DFT results

1. clean Ir(111) surface, surface Ir atom (bonded to 9 Ir, and to C of the adsorbate; 0.2 Å above the adsorbate-free surface's top heavy atom) beside intact adsorbed MgCp2, adsorbate coverage of 0.98 per nm²: r2SCAN+rVV10 (remark: partly dissociated, with a bond stretched by over 18%) shortest bond length Ir-Ir 2.73 Å, longest bond length Ir-Ir 2.78 Å, bond length Ir-C (to the adsorbate) 2.19 Å